First-principles data

Formula  Symmetry  Theory  Result
BaLaZnNbO6  P1, #1  r2SCAN  low-frequency dielectric constant 39.1
Sr2SmSbO6  P21/c  r2SCAN  phonon free energy at 50 K 56 meV atom⁻¹; phonon free energy at 100 K 54 meV atom⁻¹; phonon free energy at 200 K 42 meV atom⁻¹; phonon free energy at 298 K 22 meV atom⁻¹; phonon free energy at 600 K -78 meV atom⁻¹; phonon free energy at 1000 K -267 meV atom⁻¹